First-principles data

Formula; Case; Functional; Remark; Energy per atom relative to the bulk metal [eV]; Binding energy per atom against free atoms (positive if bound) [eV]
Ir_3 on Si(111) terminated with 1 ML CH3, counted as one CH3 per top Si atom; most stable cluster geometry obtained, surface reaction not included; DFT-PBEsol; "the same calculation in r2SCAN+rVV10 missed its lab check; rests on an intact structure that is metastable against reacting with the surface"; 4.45; 3.92
Ru_5 cluster adsorbed on a freestanding MoS2 monolayer with a top-side S vacancy concentration of 1/16; most stable cluster geometry obtained, surface reaction not included; DFT-PBEsol; the same calculation in r2SCAN+rVV10 missed its lab check; 2.21; 5.56